Q: What does GGA-PBEsol give for orthorhombic Ta4Ga2N(010) (Pbam) (14.7 Å film)?
A: The surface energy is 2.94 J/m2.

Q: What does GAM give for monoclinic Rb2CdZn2O4(110) (C2/m) (6.5 Å film) (remark: doubtful: it includes the strain energy of another functional's geometry)?
A: The surface energy is 0.38 J/m2.